surface obtained from bare rutile GeO2(110) by removing 5.6 O per nm² and incorporating 2 Br for every O lost, periodic surface cell, 1.07 nm² in area
functional: r2SCAN+rVV10
remark: a rebuilt layer, which a real surface needn't reach; sensitive to the slab's thickness
mean Bader charge per added bromine atom bonded to 1 Ge: -0.40 e
average Br-Ge distance for added Br with 1 bonded Ge neighbors: 2.274 Å

Si(100)-(2×1):Br (one Br on each dimer atom) with 0.8 Br per nm² replaced by F, periodic surface cell, 1.18 nm² in area
functional: r2SCAN+rVV10
mean Bader charge per added fluorine atom bonded to 1 Si: -0.88 e
average F-Si distance for added F with 1 bonded Si neighbors: 1.601 Å